DFT results

## KNa2CuO2 (I4mm)
r2SCAN results
electron band mass: 0.76 m_e

## pyrite FeS2 (Pa-3), at 10 GPa
PBE results
electron band mass: 0.34 m_e

## Al2PAs (P-4m2, tetragonal), +1% biaxial strain in the (001) plane
PBEsol results
electron band mass: 0.29 m_e

## gamma-copper monobromide (F-43m, cubic)
PBEsol results
electron band mass: 0.11 m_e
experiment: electron mass 0.21 m_e (zinc blende)

## BN (boron nitride) (F-43m, cubic), +2% biaxial strain in the (111) plane, other dimensions held
LDA results
electron band mass: 0.39 m_e

## rock-salt calcium monoselenide (Fm-3m, cubic)
rSCAN results
electron band mass: 0.40 m_e

## antiperovskite Ca3NBi
PBEsol results
electron band mass: 0.12 m_e

## MgHgS2 (P-4m2, tetragonal)
RPBE+SOC results
electron band mass: 0.17 m_e

## hexagonal Li3P (P63/mmc), +0.5% biaxial strain in the (11-20) plane
WC results
electron band mass: 0.29 m_e

## LuNbO4 (lutetium orthoniobate) (I41/amd, tetragonal)
PBEsol results
electron band mass: 0.99 m_e

## ScAuO2 (P63/mmc, hexagonal)
LDA results
remark: doubtful
electron band mass: 0.73 m_e

## InAlN2 (R3m, rhombohedral), on the lattice of GaAlN2
PBEsol results
electron band mass: 0.20 m_e

## rutile-type silicon(IV) oxide, -3.6% uniaxial strain along [110], other dimensions held
AM05 results
electron band mass: 0.54 m_e
experiment: SiO2 (amorphous): electron mass 0.5 m_e (film, tunnelling effective mass, thermally grown thin oxide, Fowler-Nordheim tunnelling)

## NaCl-type sodium hydride
PBE results
electron band mass: 0.48 m_e

## KN3 (potassium azide) (R-3m, rhombohedral)
r2SCAN results
electron band mass: 1.05 m_e

## In4P3As (I-42m)
LDA results
electron band mass: 0.03 m_e